{"compound": "wurtzite GaAs", "system": "(0001)-plane biaxial strain: -1.5%", "method": "RPBE", "strain energy Es [meV/atom]": 5.312, "⟨σ∥⟩ (tension positive) [GPa]": -2.234}
{"compound": "Na4GeO3", "space_group": "Cc", "system": "constrained to the Na4SnO3 lattice", "method": "PBEsol0", "calculated Eg [eV]": 3.3}